DFT results

W on Si's site in 4H-SiC (P63mc) (4H polytype, charge -1, spin 3/2, on the hexagonal site of Si, about C3v symmetry, nucleus: C with 4 Si at 1.88 to 1.90 Å, 3.6 Å from the atom with the most spin, mean of 3 alike) was studied in r2SCAN on HSE06 geometries (remark: in a test radical the isotropic part was over 25% off the all-electron value), where its ¹³C isotropic hyperfine parameter a_iso equals 6.07 MHz and its dipolar ¹³C hyperfine coupling constant T (A∥ = a_iso + 2T) equals 0.31 MHz.